DFT-r2SCAN predicts that Cl in place of Al at the Σ = 9 (221) symmetric tilt grain boundary (tilt axis [1-10]) in CsCl-type NiAl (most stable site, one solute atom per 0.74 nm²) has a r_min(Cl–Ni) measured from the solute of 2.18 Å, a r_min(Cl–Al) measured from the solute of 2.58 Å, a Bader charge of solute Cl of -0.75 e and a Voronoi volume VV of solute Cl of 15.7 Å^3.
DFT-r2SCAN gives Cl on the Si site at the (101) twin boundary in MnP-type NiSi (most stable site, one solute atom per 1.01 nm²) a r_min(Cl–Ni) measured from the solute of 2.24 Å, a r_min(Cl–Si) measured from the solute of 3.03 Å, a Bader charge of solute Cl of -0.54 e and a Voronoi volume VV of solute Cl of 15.0 Å^3.